[DFT (PBE)] rock-salt GaAs (Fm-3m): D(E) averaged from about 0.2 eV below to about 0.2 eV above E_F = 0.577 states/eV per atom, Fermi velocity averaged over the Fermi surface = 9.314 10⁵ m/s
[DFT (PBE)] LaCoO2Se (Pmm2): D(E) averaged from about 0.2 eV below to about 0.2 eV above E_F = 0.586 states/eV per atom
[DFT-LDA] Cu3Au-type Ir3Ta, +0.75% biaxial strain in the (001) plane: D(E) averaged from about 0.2 eV below to about 0.2 eV above E_F = 0.383 states/eV per atom, Fermi velocity averaged over the Fermi surface = 5.949 10⁵ m/s
[optB86b-vdW] S4SnW (Cm): D(E) averaged from about 0.2 eV below to about 0.2 eV above E_F = 0.324 states/eV per atom
[SCAN] As2Cu3Ni (P-4m2), on the lattice of PtCu3As2: D(E) averaged from about 0.2 eV below to about 0.2 eV above E_F = 0.416 states/eV per atom
[PBE+D3(BJ)] AuGaSSe (R3m), on the lattice of AuInSSe: D(E) averaged from about 0.2 eV below to about 0.2 eV above E_F = 0.148 states/eV per atom
[DFT (PBEsol)] L11 CuNi (R-3m): D(E) averaged from about 0.2 eV below to about 0.2 eV above E_F = 0.863 states/eV per atom, Fermi velocity averaged over the Fermi surface = 3.462 10⁵ m/s
[DFT-LDA] Fe2IrNi3Pd2 (Pmm2): D(E) averaged from about 0.2 eV below to about 0.2 eV above E_F = 0.945 states/eV per atom, spin polarization near the Fermi level = -33.32 %, maximum local spin moment = 3.096 μ_B